Compound	System	Method	Remark	Arrhenius activation energy of the reaction from the adsorbed state (250 °C) [eV]	Log10 of the prefactor of the reaction from the adsorbed state in s⁻¹ (250 °C)	Log10 of the rate constant of the reaction from the adsorbed state in s⁻¹ (250 °C)	Log10 of the reverse rate constant in s⁻¹ (250 °C)	Log10 of the reaction probability per collision (250 °C)
amorphous SiO2 surface bearing 4.1 OH groups per nm²	reaction OH* + Hacac → acac* + H2O (Hacac = acetylacetone (enol)), 1.45 nm² cell, gas at 10 Pa	transition-state theory on r2SCAN+rVV10	this method missed its lab check on sticking probabilities; a higher saddle may lie on the way; one patch of a glass that a learned potential made; the slab has a lower form	1.34	11.8	-1.1	9.7	-9.0